## As₂O₂Te [I4/mmm]
PBEsol results
density of states within about 0.2 eV of the Fermi level: 0.130 states/eV per atom